Computed values

Q: What does ωB97X-D3(BJ) give for the reactant complex of the gas-phase abstraction Ni(acac)2 + OH → Ni(CH3C(O)CHC(CH2)O)(acac) + H2O (quartet; acac: acetylacetonate)?
A: The Ni-O distance (additional bond between the two reactants) is 1.78 Å, the Ni-O Mayer bond order (additional bond between the two reactants) is 1.10, the total Hirshfeld charge on the first reactant's atoms is 0.17 e and the net spin population on the first reactant's atoms is 2.56.

Q: What does ωB97X-D3(BJ) give for the product complex of the gas-phase ligand exchange Ni(acac)2 + AlCl3 → Ni(acac)Cl + Al(acac)Cl2 (triplet; acac: acetylacetonate)?
A: The Ni-O distance (bond that the reaction breaks) is 3.50 Å, the Ni-O Mayer bond order (bond that the reaction breaks) is 0.00, the Al-Cl distance (bond that the reaction breaks) is 4.16 Å, the Al-Cl Mayer bond order (bond that the reaction breaks) is 0.00, the Ni-Cl distance (bond that the reaction forms) is 2.19 Å and the Ni-Cl Mayer bond order (bond that the reaction forms) is 0.84.

Task: estimate the ωB97X-D3(BJ) result for the gas-phase protolysis NiCp2 + HCOOH → Ni(HCOO)Cp + CpH.
Answer: Ni-O distance (new bond in the first product) 2.05 Å, Ni-O Mayer bond order (new bond in the first product) 0.95, Hirshfeld charge on the Ni in the first product 0.33 e, H-C distance (new bond in the second product) 1.11 Å and H-C Mayer bond order (new bond in the second product) 0.92

Q: What does ωB97X-V give for the product complex of the gas-phase abstraction Ni(tmeda)Cl2 + OH → Ni(CH3N(CH3)CH2CHN(CH3)CH3)Cl2 + H2O (doublet; tmeda: tetramethylethylenediamine) (remark: spin-contaminated)?
A: The Ni-O distance (additional bond between the two reactants) is 2.19 Å, the Ni-O Mayer bond order (additional bond between the two reactants) is 0.31, the total Hirshfeld charge on the first reactant's atoms is 0.06 e and the net spin population on the first reactant's atoms is 0.96.

Q: What does ωB97X-D3(BJ) give for gaseous Ni(dmamp) (name: (1-dimethylamino-2-methyl-2-propoxo)nickel)?
A: The Ni-O distance is 1.856 Å, the Ni-N distance is 2.017 Å and the N-Ni-O angle is 96 degrees.

Task: estimate the ωB97X-D3(BJ) result for gaseous Ni(dmap) (name: (1-dimethylamino-2-propoxo)nickel).
Answer: Ni-O distance 1.856 Å, Ni-N distance 2.017 Å and N-Ni-O angle 94 degrees